Calculated properties

r²SCAN+rVV10 run on orthorhombic Sb2Se3 [Pnma], Br on Se's site, on the 4c site with 3 Sb neighbours at a mean 2.76 Å finished: Bader charge of the Br atom in charge state +1 = -0.53 e, Bader charge of the Br atom in charge state -1 = -0.56 e
r²SCAN on PBEsol geometries run on amorphous-phase Ru60Ta15N25, amorphized by a melt-quench cycle (remark: its elements have begun to separate, so it may depend on the cell's size; a learned potential made the glass) finished: total DOS per atom at the Fermi energy = 0.67 states/(eV atom)
r²SCAN run on molybdenum phosphide MoP [#187], freestanding 3.02-nm-thick (0001)-oriented thin film, conduction along [1-100] at 300 K, ordered array of 5.5 nitrogen adatoms per nm² on the upper face of 19 atomic layers ending in molybdenum on both sides (remark: not checked against measurements) finished: width-normalised Sharvin conductance GSh/W = 19.8 G₀/nm, Sharvin conductance per unit area = 0.509 ×10¹⁵ S/m², ballistic conductance per unit area relative to bulk = 0.858, electrical conductivity normalized to the bulk value for the same constant relaxation time = 0.570, G_bal/G_bal,clean along the same crystal direction = 0.878
HSE run on zircon (O4SiZr), N_O-Va_O associate, charge +2, spin 1/2, about Cs symmetry, nucleus: Zr with 6 O at 2.01 to 2.22 Å and 1 N at 2.28 Å, 2.28 Å from the atom with the most spin (remark: the isotropic part is numerically unsure by about 3 MHz; the isotropic part lacks core polarization) finished: smallest-magnitude principal value of the ⁹¹Zr hyperfine tensor = 9.18 MHz, intermediate-magnitude principal value of the ⁹¹Zr hyperfine tensor = 9.60 MHz, A(⁹¹Zr) principal value (largest in magnitude) = 11.6 MHz
harmonic transition-state theory on rev-vdW-DF2 run on the reaction HI* → H* + I* on Ru(0001) precovered with 2.0 CH2CHCHCH2 per nm², 1.02 nm² cell (remark: this method missed its lab check on clean surfaces' barriers; any barrier to entering the layer is left out) finished: log10 of the reactive sticking probability at 300 °C, assuming no blocking by the layer = 0.0
PBE0-D3(BJ)/SMD//B3LYP-D4 run on aqueous cleavage of the Si-O bond of SiF-O at a bridgehead of the cage Si(OSiH2O)3SiH (a cluster model of SiO2) by HF, 1 M etchant, 3 more waters treated explicitly, associative channel (remark: this method missed its lab check; in ωB97M-V/SMD it lies below a neighboring minimum, so is no barrier from that side) finished: Gibbs energy ΔG of transition state 2 (transfer of hydrogen) relative to the infinitely separated reactants at 25 °C = 40.7 kJ/mol
r²SCAN with HSE06 band edges run on zinc-blende BP [#216], Ba_B, dopant-favourable growth limit, (Δμ_Ba, Δμ_B) = (-1.81, -0.28) eV with respect to the elements (remark: not converged with the cell's size; not checked against measurements) finished: charge-state +1 formation energy (EF at the VB maximum) = 10.20 eV, charge-state 0 formation energy (EF at the VB maximum) = 10.76 eV, charge-state -1 formation energy (EF at the VB maximum) = 11.99 eV, ΔHf (EF = E_VBM + Eg/2) = 10.76 eV
LAK on r²SCAN geometries run on amorphous In-Ga-Zn-O (In:Ga:Zn = 4:1:1), O atom (bonded to 3 In at 2.11 to 2.16 Å), quenched sample no. 5, free of defects (remark: such values missed their lab check; a learned potential made the glass) finished: oxygen-17 quadrupolar coupling C_Q = 2.72 MHz
detailed balance with unit sticking on rev-vdW-DF2 run on CH3C(CH2)CH3 surface species on a Ni2Al3(10-11) slab with aluminum termination (remark: this method missed its lab check on binding energies) finished: log10 k_des (s⁻¹) at 200 °C = 2.0, log10 k_des (s⁻¹) at 300 °C = 4.7, log10 k_des (s⁻¹) at 400 °C = 6.6
r²SCAN+rVV10 on rev-vdW-DF2 geometries run on bare tetragonal SrTiO3(001), SrO-ended, ordered monolayer of the thiol C6H6S (R-SH → RS* + H*, R = phenyl, H* on a surface anion), surface density 2.2 molecules per nm², 2 in each cell (remark: not checked against measurements) finished: energy of reaction per attached molecule starting from the unfunctionalised substrate and the gas (negative if downhill) = -2.36 eV
CCSD(T) with measured sublimation enthalpies and rev-vdW-DF2's formation energy of the solid run on reaction Ti(N(CH3)2)2Cl2(g) + 3 SiH3Cl(g) → TiSi2(s) + 2 CH3NCH2(g) + SiCl2(g) + 4 H2(g) + 3 HCl(g) finished: enthalpy change of the reaction at 298 K = 5.59 eV
B3LYP-D4/C-PCM run on NH2O⁻-induced Si–Si cleavage of Si(SiH3)2F-SiH3 in water (cluster model for Si), 1 M etchant, 3 more waters treated explicitly, associative channel (remark: this method missed its lab check; rough, as its top isn't a saddle) finished: Gibbs free energy rise ΔG (25 °C, between the two barrier-defining points of ωB97M-V) = 61.6 kJ/mol
ωB97X-D3(BJ) run on reactant complex of the gas-phase protolysis Al(CH3CH(CH3)O)(CH3)2 + PH3 → Al(CH3)2(PH2) + CH3CH(CH3)OH, S = 0 finished: H–O distance (bond formed in the reaction) = 3.31 Å, Mayer bond order of the new H–O bond made by the reaction = 0.00
PBE0-D3(BJ)//ωB97X-D3(BJ) run on gas-phase abstraction Ru(cod)(CO)3 + H → Ru(cyclo[CH2CH2CHCHCH2CHCHCH])(CO)3 + H2, cod: 1,5-cyclooctadiene (remark: the same calculation in ωB97M-V missed its lab check on transition metals' reaction enthalpies) finished: molar reaction enthalpy ΔrH at T = 298 K = -72.2 kJ/mol
DD-PBE0 on HSE06 geometries run on wurtzite AlN [P63mc], Ga on Al's site next to a vacancy of Al, charge -1, spin 1, about C1 symmetry, nucleus: Al with 4 N at 1.87 to 1.89 Å, 1.87 Å from the atom with the most spin finished: ²⁷Al nuclear quadrupole coupling constant (NQCC) = 3.09 MHz, site spin magnetisation (Voronoi-cell integration) = 0.001 electrons
rev-vdW-DF2 run on bare Pt(111), ordered monolayer of the carboxylic acid C5H10O2 (R-COOH → RCOO* + ½ H2, R = butyl), 4.28 molecules per nm², 2 per cell (remark: this kind of calculation missed its lab check; such changes were mostly too negative) finished: work-function modification Δϕ due to the coating = -1.93 eV
RPBE ΔSCF on r²SCAN+rVV10 geometries run on bare TiN(100), F atom (bonded to C, and to Ti of the surface; one of 2 alike) of intact adsorbed CF2, coverage 0.86 per nm² (remark: not checked against measurements) finished: ΔBE(F 1s) vs. F bonded to C in CF2(g) (adsorbate-free surface work function Φ added) = -6.44 eV
RPBE//r²SCAN+rVV10 run on amorphous SiO2 with a surface OH concentration of 4.1 × 10¹⁴ cm⁻², etch step (*O)SiF3 + HF(g) + NH3(g) → *OH + NH3(g) + SiF4(g) (HF breaking the last Si-O back bond, with NH3 as the proton's relay; once the site has reacted with 1 HF), 1.45 nm² cell, Si site starting with 1.56, 1.57 and 1.57 Å bonds to F and one 1.59 Å bond to O (remark: r2SCAN+rVV10 missed its lab check on barriers; a barrierless path may exist; a higher saddle may lie on the way; one patch of a glass that a learned potential made; one site of one small amorphous model; the saddle covers only a later part of the step; the surface is metastable, as it has a lower form) finished: forward activation barrier starting from the adsorbed reactant = 0.64 eV, energy of the TS referenced to the separated reactants = -0.41 eV
PBEsol on HSE06 geometries run on α-Al2O3 [R-3c], interstitial Ni, charge -1, spin 1/2, about C1 symmetry, nucleus: O with 4 Al at 1.79 to 2.15 Å, 2.72 Å from the atom with the most spin (remark: this charge is never the stable one) finished: isotropic ¹⁷O hyperfine constant A_iso = -62.8 MHz, electron–nuclear dipolar coupling constant T for ¹⁷O (A∥ = A_iso + 2T) = -2.38 MHz, quadrupolar coupling constant χ of oxygen-17 = 1.56 MHz, site spin magnetisation (Voronoi-cell integration) = 0.023 electrons
optB88-vdW//rev-vdW-DF2 run on reaction HfHCp(NH)Cl* → HfHCpCl* + NH* on Hf/N-terminated HfN(100) (remark: the same calculation in rev-vdW-DF2 missed its lab check) finished: activation barrier relative to the adsorbed reactant = 1.69 eV
HSE06 on r²SCAN geometries run on amorphous In-Ga-Zn-O (In:Ga:Zn = 1:2:1), In atom (with a share of the trapped electrons; neighbours O at 2.19 and 2.26 Å; nearest metal Zn at 2.93 Å; 2.32 Å from the defect) at an O vacancy holding one H (charge -1; as H on metal; the missing O was bonded to 1 In and 2 Zn; nearest metals Zn at 1.7 Å, Zn at 1.9 Å, In at 2.3 Å, Ga at 3.3 Å and Ga at 3.7 Å) (remark: such values missed their lab check, which had only other elements; a learned potential made the glass; metals trap two of the electrons, and in HSE06 such forms are almost never as stable as charge +1) finished: QCC C_Q for In-115 = 347 MHz, EFG asymmetry parameter η = 0.52
r²SCAN + one-dimensional multiphonon theory with HSE06 coupling run on monoclinic ZrO2 [P21/c], interstitial C, net spin 0 μB at charge +4 and 1 μB at charge +3, in a metastable form at charge +4 (remark: one charge is never the lowest (negative U); from an extrapolated curve; other routes probably dominate; near or past the s-wave limit, so it only shows fast capture; such values missed their lab check badly, and real capture can be far faster) finished: direct NMP electron capture cross section, 300 K, charge state +4 = 8.7e-14 cm²
r²SCAN on HSE06 geometries run on wurtzite GaN [P63mc], Li on Ga's site next to P on N's site, charge +1, spin 1/2, about C1 symmetry, nucleus: N with 1 P at 1.75 Å, 2 Ga at 1.99 to 2.00 Å and 1 Li at 2.00 Å, 1.75 Å from the atom with the most spin (remark: this charge is never the stable one; in a test radical the isotropic part was over 25% off the all-electron value) finished: a_iso(¹⁴N) = 3.58 MHz, axial part b of the ¹⁴N hyperfine interaction (A∥ = a_iso + 2b) = 3.15 MHz
HSE06 on r²SCAN geometries run on a-GaZnO (Ga:Zn = 5:1), Ga atom (bonded to 4 O; 3.44 Å from the defect) at an O vacancy (charge +2; the missing O was bonded to 3 Ga; nearest metals Ga at 1.6 Å, Ga at 2.2 Å, Ga at 2.6 Å, Ga at 3.3 Å and Ga at 3.4 Å) (remark: such values missed their lab check; a learned potential made the glass; includes a lasting rearrangement of the glass) finished: ⁷¹Ga NMR quadrupolar coupling parameter C_Q = 11.8 MHz